First-principles data

| formula | symmetry | functional | cell volume per atom [Å3/atom] |
|---|---|---|---|
| rhombohedral AgCuNiSn | R-3m | DFT-r2SCAN | 14.9 |
| rhombohedral Ta3In2Se6 | R32 | PET-OMat-S (machine-learned potential) | 24.4 |